| formula | space group | method | result |
|---|---|---|---|
| Pb2In3Br7(001) surface | Cmc2_1 | r²SCAN | surface energy 0.14 J/m2 |
| Rb2BaO2(100) surface | P2_1/c | r²SCAN | surface energy 0.30 J/m2 |
| Zr2Al3(100) surface | Fdd2 | r²SCAN | surface energy 1.86 J/m2 |
| Hf2TiN2 | R-3m | linear response in r2SCAN | electron-phonon coupling λ 0.33 |